fluorotribromomethane (CBr3F) (Pnma), at 1.5 GPa; rVV10; volume: 23 Å³/atom
Zr2SOH2Br2 (Pm); r²SCAN+D3(BJ); volume: 17 Å³/atom
MoCo7 (P-6m2); r2SCAN (remark: doubtful); volume: 11 Å³/atom
LaAg3O4 (Pm-3n); PBEsol; volume: 14 Å³/atom
Co2Fe2Ni3 (Cm); SevenNet-l3i5 (machine-learned potential); volume: 11 Å³/atom
Ge3O4 (Pbam); r2SCAN; volume: 13 Å³/atom
ordered Al2Te1.5S1.5 (Cm); PBEsol; volume: 27 Å³/atom
Zr4HfAlN6 (C2/m), biaxially strained by +1% in the (001) plane; HSE06; volume: 13 Å³/atom
LaTa2Ge2 (I4/mmm), biaxially strained by +1.5% in the (100) plane; PET-OMAD-S (machine-learned potential); volume: 21 Å³/atom
Pd2ZrPb3 (Fmm2); PET-OMAD-S (machine-learned potential); volume: 22 Å³/atom
NbSn2S6 (C2/m); r²SCAN+D3(BJ); volume: 22 Å³/atom
MoZrV2Se8 (P2/m), at 1 GPa; r²SCAN+D3(BJ); volume: 21 Å³/atom